Simulation summary

Task: estimate the DFT (r2SCAN) result for FeRuIr3 (C2/m).
Answer: mean Bader effective charge Q_B of Fe 0.62 e, mean Bader effective charge Q_B of Ru 0.27 e and mean Bader effective charge Q_B of Ir -0.30 e

Q: What does DFT (r2SCAN) give for Nb7Ru6B8 (P6/m)?
A: The mean Bader effective charge Q_B of Nb is 1.40 e, the mean Bader effective charge Q_B of Ru is -0.58 e and the mean Bader effective charge Q_B of B is -0.79 e.

Task: estimate the DFT (r2SCAN) result for LaNi2Cu10 (Fmmm).
Answer: mean Bader effective charge Q_B of La 1.53 e, mean Bader effective charge Q_B of Ni -0.24 e and mean Bader effective charge Q_B of Cu -0.11 e

Task: estimate the DFT (r2SCAN) result for Ti2GaSb3 (P-4m2).
Answer: mean Bader effective charge Q_B of Ti 1.26 e, mean Bader effective charge Q_B of Ga -0.27 e and mean Bader effective charge Q_B of Sb -0.75 e

Task: estimate the DFT (r2SCAN) result for SrMg3Zn2 (P6/mmm).
Answer: mean Bader effective charge Q_B of Sr 1.31 e, mean Bader effective charge Q_B of Mg 1.14 e and mean Bader effective charge Q_B of Zn -2.36 e

Task: estimate the DFT (r2SCAN) result for Ti2Fe5AlB2 (P4/mbm).
Answer: mean Bader effective charge Q_B of Ti 1.45 e, mean Bader effective charge Q_B of Fe -0.59 e, mean Bader effective charge Q_B of Al 1.63 e and mean Bader effective charge Q_B of B -0.79 e

Task: estimate the DFT (r2SCAN) result for AlRuO4 (P2_1/c).
Answer: mean Bader effective charge Q_B of Al 2.60 e, mean Bader effective charge Q_B of Ru 2.19 e and mean Bader effective charge Q_B of O -1.20 e

Q: What does DFT (r2SCAN) give for Sr3P2O2S6 (P-3m1)?
A: The mean Bader effective charge Q_B of Sr is 1.62 e, the mean Bader effective charge Q_B of P is 2.39 e, the mean Bader effective charge Q_B of O is -1.56 e and the mean Bader effective charge Q_B of S is -1.09 e.